DFT results

r2SCAN+U run on RbMnMo2O8 (space group C2/m) finished: energy of formation = -2.04 eV per atom
r2SCAN meta-GGA run on cubic TaRu3 (space group Pm-3m) finished: energy of formation = -0.20 eV per atom
r2SCAN meta-GGA run on K3LiHf2S6 (space group C2/m) finished: energy of formation = -1.74 eV per atom
r2SCAN+rVV10 run on C15H20O2 (space group Cc) finished: energy of formation = -0.19 eV per atom
r2SCAN+rVV10 run on C6H9KO8 (space group P21) finished: energy of formation = -0.88 eV per atom
r2SCAN meta-GGA run on monoclinic Ca8IrIn2 (space group C2/m) finished: energy of formation = -0.35 eV per atom
r2SCAN meta-GGA run on tetragonal BaIrZnAl2 (space group P4/mmm) finished: energy of formation = -0.54 eV per atom
r2SCAN meta-GGA run on monoclinic AgSc(CO3)2 (space group C2/c) finished: energy of formation = -1.86 eV per atom